Calculated properties

## α-cristobalite SiO2(101) with 4.9 OCH3 per nm², Cl atom (in CH3AlCl; bonded to Al) of reacted AlMe2Cl (split into CH3AlCl (on O) and C2H6 (with CH3 from the slab, with no bond to the surface)), coverage 0.61 per nm²
HSE06 ΔSCF on r²SCAN+rVV10 geometries results
remark: its lab check passed, but had no case like this; other products may be lower
binding energy Eb of the chlorine 2p3/2 level with respect to the vacuum level of the surface without adsorbates (calibrated to one measured line): 203.28 eV

## hydroxylated (1̄11) face of monoclinic-phase HfO₂ bearing 2.3 terminal and 2.3 bridging OH groups per square nanometer, surface Hf atom (bonded to 6 O, and to Br of the adsorbate; 1.9 Å below the adsorbate-free surface's top heavy atom) beside intact adsorbed Br2, surface concentration Γ = 0.76 nm⁻²
PBEsol ΔSCF on r²SCAN+rVV10 geometries results
remark: its lab check passed, but had no case like this; its calibration, in a metal, may not carry over; less sure for a transition metal in a compound
binding energy Eb of the hafnium 4f7/2 level with respect to the vacuum level of the surface without adsorbates (calibrated to one measured line): 21.11 eV

## H-terminated Si(100)-(2×1) with one H per dimer atom, reaction Si-H* + SiH3Me → Si-SiH2Me* + H2 (ligand exchange on a hydrogen-ended surface), simulation box cross-sectional area: 1.18 nm2
HSE06-D3(BJ)//r²SCAN+rVV10 with a CCSD(T) cluster correction results
remark: not checked against measurements
binding energy of the reactant to the surface (negative if bound): -0.31 eV
overall reaction energy ΔE (isolated reactants → isolated products): -0.20 eV

## amorphous Ga₂O₃, Ga atom (bonded to 4 O; 2.96 Å from the defect) at an O vacancy (charge +2; the missing O was bonded to 3 Ga; nearest metals Ga at 1.9 Å, Ga at 2.2 Å, Ga at 2.9 Å, Ga at 3.0 Å and Ga at 3.2 Å)
r²SCAN results
remark: not checked against measurements; a learned potential made the glass; includes a lasting rearrangement of the glass; without the cell's charged background, about 0.2 eV higher per unit of positive charge; with the core hole its sign may differ
initial-state Ga 1s core-level binding energy shift relative to the Ga average in the defect-free film: 0.28 eV
Ga 1s binding energy shift without final-state effects, relative to the same atom in the absence of the defect: 0.12 eV

## thermal ALD of Ir on Ir(211) using Ir(EtCp)(CHD) and H₂, doses: 10 Pa for 2 s then 100 Pa for 10 s, with 5 s purges, chd: 1,3-cyclohexadiene
a mean-field microkinetic model on optB88-vdW//rev-vdW-DF2 (worse than guessing on published processes) results
remark: this model missed its lab check; every site acts as a step edge in the model; the precursor already loosens a ligand as it lands; the model has no sink for the precursor's carbon, so any that stays limits growth; self-limited growth, with solid C favoured; not yet steady; growth that counts as self-limited may still rise with the dose
net Ir growth per cycle at 200 °C: 8.7 atoms/nm²

## zirconium nitride in Fm3̄m, uniaxial deformation normal to the (100) planes, Poisson effect suppressed
PBEsol results
remark: past the first instability in r2SCAN
true stress at 12% elongation: 33.9 GPa
true stress at 13.4% elongation: 34.1 GPa
true stress at 15% elongation: 33.8 GPa
true stress at 18% elongation: 32.5 GPa

## hydroxylated monoclinic-phase ZrO₂(1̄11) slab with 2.3 on-top OH, 2.3 bridging OH and 2.3 H₂O per nm², reaction O-H* + ZnEt2 → O-ZnEt* + C2H6 (first ligand exchange), slab model with a 1.33 nm² lateral cell
r²SCAN+rVV10 results
remark: other bonds change too
Zn-O bond length of the newly formed bond in the product: 1.87 Å

## B-tantalum pentoxide, bromine-for-oxygen substitution, 4e position, CN = 2 (Ta), average neighbour distance 1.91 Å
DD-RSH-CAM results
remark: an unsure finite-size correction; this method missed its lab check
(+/7+) CTL above the VBM: 1.75 eV
(+/7+) CTL below the CBM: 3.89 eV

## Cl/Rh(100) with 10.5 Cl atoms nm⁻² adsorbed on the originally clean surface, reaction HCl(g) → Cl(surface) + 1/2 H2(g), periodic surface cell, 1.15 nm² in area
rev-vdW-DF2//r²SCAN+rVV10 results
remark: r2SCAN+rVV10 missed its lab check; r2SCAN+rVV10's magnetism here may be an artefact
integral reaction energy at this coverage, averaged from zero coverage: -0.89 eV

## non-crystalline Ga-Zn oxide of metal composition Ga:Zn = 1:2, 14 O atoms (those within 4 Å of the defect) at an O vacancy holding one H (charge -1; as H on metal; the missing O was bonded to 1 Ga and 2 Zn; nearest metals Zn at 1.5 Å, Ga at 1.6 Å, Zn at 1.9 Å, Ga at 3.2 Å and Zn at 3.2 Å)
r²SCAN results
remark: not checked against measurements; a learned potential made the glass; metals trap two of the electrons, and in HSE06 such forms are almost never as stable as charge +1; without the cell's charged background, about 0.2 eV higher per unit of positive charge
mean initial-state O 1s core-level shift (CLS) in binding energy vs. the same atoms without the defect: -0.16 eV

## amorphous In-Ga-Zn oxide (In:Ga:Zn = 2:3:1), O atom (bonded to 3 In at 2.05 to 2.10 Å), defect-free, quenched sample 3
LAK on r²SCAN geometries results
remark: such values missed their lab check; a learned potential made the glass
nuclear quadrupole coupling constant C_Q of ¹⁷O: 5.31 MHz

## clean (101̄0) surface of β-Si₃N₄, P atom (bonded to 3 H, and to Si of the surface) of intact adsorbed PH3, surface concentration Γ = 0.76 nm⁻²
PBEsol ΔSCF on r²SCAN+rVV10 geometries results
remark: not checked against measurements
P 2p3/2 chemical shift referenced to the phosphorus atom bonded to 3 H in the free PH₃ molecule: 1.75 eV

## a single Zn adatom on monolayer h-BN, unreacted with the surface
PBEsol results
remark: the same calculation in r2SCAN+rVV10 missed its lab check
Eb = E_slab + E_atom − E_slab+atom: 0.05 eV

## (0001) surface of LaF₃, reaction La(dmae)2* + F* → La vacancy + LaF(dmae)2(g) (dmae = 2-dimethylaminoethoxide) at a top La atom (originally bonded to 9 F), periodic surface cell, 1.33 nm² in area
RPBE//r²SCAN+rVV10 results
remark: not checked against measurements; a state may be metastable; crowded by its periodic images
desorption energy of the etching product: 2.09 eV

## Al vacancy near the interface of pseudomorphic Al₀.₂₅Ga₀.₇₅N on GaN(0001), d = 3.5 Å into Al₀.₂₅Ga₀.₇₅N from interface 2, (0001̄) N-face of GaN abutting Al₀.₂₅Ga₀.₇₅N, NN: 4 N
TASK results
remark: one site in one model; the defect moves or rebonds away from this site; the same calculation in HSE06 missed its lab check
disproportionation energy U_eff for 2 D^q → D^(q+1) + D^(q−1), q = +3: 1.12 eV

## an extra Co atom in amorphous GeO2, mean over cells' lowest sites
HSE06 on r²SCAN geometries results
remark: not checked against measurements; a learned potential made the glass; inside a band
(2+/3+) CTL above the VBM: -0.16 eV

## O-precovered Ru(0001) (0.25 ML, hcp sites, 2×2), S atom (bonded to O and 2 Cl) of intact adsorbed SOCl2, surface concentration Γ = 0.99 nm⁻²
r²SCAN+rVV10 results
remark: at best metastable, as a reacted form is lower
d(S–O): 1.48 Å
shortest S–Cl bond length: 2.08 Å
largest bonded S–Cl distance: 2.10 Å
vertical position with respect to the top non-H surface atom prior to adsorption: 1.6 Å

## reaction SiH3SiH2* → SiH3* + SiH2* on Si-terminated IrSi(011) (axes b < a < c) precovered with 10.2 F per nm², slab area 1.57 × 10⁻¹⁴ cm² per cell
harmonic transition-state theory on r²SCAN+rVV10//rev-vdW-DF2 results
remark: the same calculation in rev-vdW-DF2 missed its lab check on clean surfaces' barriers; the surface itself rearranges; the layer rearranges into a lower form than its reference; an adsorbed state may be short-lived; the layer has a lower arrangement that the search missed; counts from the reactant's rearranged layer; the top may be too high, as its layer is in a higher form than the reactant's; the search may have missed a lower arrangement of the layer; may include a further rebuilding of the surface; the barrier may be far too high, as the top wasn't joined to the reactant; no saddle, as the path falls straight to the products
base-10 logarithm of the forward reaction rate constant in s⁻¹ at 200 °C: -5.4
base-10 logarithm of the forward reaction rate constant in s⁻¹ at 300 °C: -2.5
base-10 logarithm of the forward reaction rate constant in s⁻¹ at 400 °C: -0.4

## non-crystalline Ga-Zn oxide of metal composition Ga:Zn = 1:5, Zn atom (bonded to 4 O; 3.36 Å from the defect) at an O vacancy (charge 0; the missing O was bonded to 1 Ga and 3 Zn; nearest metals Zn at 1.5 Å, Zn at 1.6 Å, Zn at 1.6 Å, Ga at 2.6 Å and Zn at 3.2 Å)
HSE06 on r²SCAN geometries results
remark: such values missed their lab check; a learned potential made the glass
zinc-67 quadrupolar coupling C_Q: 20.6 MHz

## AlMo₃ in Pm3̄n
RPBE on rescaled r²SCAN geometries results
remark: not checked against measurements
bulk ballistic conductance per unit area along [110] at 300 K: 0.489 ×10¹⁵ S/m²

## hydroxylated α-Al₂O₃(0001) surface (15.3 bridging OH nm⁻²), reaction O-H* + [Cu(iPr-amd)]2 → O-Cu2(iPr-amd)* + HiPr-amd (first ligand exchange; iPr-amd = N,N'-diisopropylacetamidinato), slab model with a 1.37 nm² lateral cell
RPBE//r²SCAN+rVV10 results
remark: not checked against measurements
E_ads of the unreacted molecule (negative = bound): 1.29 eV
reaction energy ΔE, separated reactants → separated products: 0.75 eV
overall reaction energy at the best site found, separated reactants to separated products: 0.69 eV
energy of the adsorbed products relative to the separated reactants, before desorption: 2.64 eV
product desorption energy: -1.89 eV

## the reaction COOH* → CO2* + H* on Si/Ti-terminated Ti5Si3(0001)
optB88-vdW//rev-vdW-DF2 results
remark: not checked against measurements; the program warned about an electronic state
ΔEr (each adsorbed species calculated separately): -1.66 eV

## gas-phase abstraction Rh(MeCp)(chd) + H → Rh(cyclo[CH2CHCHCHCHCH])(MeCp) + H2, chd: 1,3-cyclohexadiene
transition-state theory with Eckart tunneling on r²SCAN-D4//ωB97X-D3(BJ) results
remark: not checked against measurements
log₁₀ of the rate coefficient in cm³ molecule⁻¹ s⁻¹ at 100 °C in the high-pressure limit: -8.8
log₁₀ of the rate coefficient in cm³ molecule⁻¹ s⁻¹ at 200 °C in the high-pressure limit: -9.0
log₁₀ of the rate coefficient in cm³ molecule⁻¹ s⁻¹ at 300 °C in the high-pressure limit: -9.2
log₁₀ of the rate coefficient in cm³ molecule⁻¹ s⁻¹ at 400 °C in the high-pressure limit: -9.3

## first intermediate in the aqueous cleavage of the B-N bond of B(NH2)(OH)-NHB(NH2)2 (a cluster model of boron nitride) by HF, 3 further explicit waters, etchant at 1 mol/L, associative path; at this point: adduct
B3LYP-D4/C-PCM results
internuclear distance of the scissile B–N bond to the leaving group: 1.496 Å
length of the new B-F bond: 1.448 Å
angle between the newly bound group and the leaving group at the reaction center: 112 degrees